Fm-3m Al(111) on P-3m1 Ba5Ta4O15(0001), fit 2 by r²SCAN+rVV10 with HSE06 band edges (remark: this method failed a lab check: a barrier's change between two metals on one substrate) -> Schottky barrier to the conduction band 0.835 eV, Schottky barrier to the valence band 3.51 eV